trigonal Bi₄As₂Se₃ in #164; r²SCAN; E_f -0.23 eV/atom
cubic NaLaFeH₆ in #216; r²SCAN; E_f -0.50 eV/atom
Hf5Sn4 in P63/mcm; r²SCAN; E_f -0.44 eV/atom
monoclinic In₈SnSi₇O₂₈ in #8; r2SCANh; E_f -2.41 eV/atom
wurtzite TlAs; r2SCAN+rVV10; E_f 0.10 eV/atom
tetragonal FeBe₈Ge₃Si₄P₁₆ in #82; r²SCAN; E_f -0.34 eV/atom
orthorhombic SrPtCd₂ in #63; r2SCAN+rVV10; E_f -0.59 eV/atom
triclinic rhenium tetraphosphide in #2; r²SCAN; E_f -0.39 eV/atom